compound  space group  method  computed band gap [eV]
Sn2AsPCl2  Pm  rVV10  1.24